Simulation summary

compound; symmetry; method; formation energy [eV per atom]
Cu₂BeSiSe₄; I4̄2m; r²SCAN; -0.48